{"compound": "rhombohedral BFTe", "space_group": "R3m", "method": "mTASK", "computed energy gap [eV]": 2.65}
{"compound": "orthorhombic In2Se (indium(I) selenide)", "space_group": "Cmcm", "method": "HSE06 hybrid DFT", "computed energy gap [eV]": 0.00}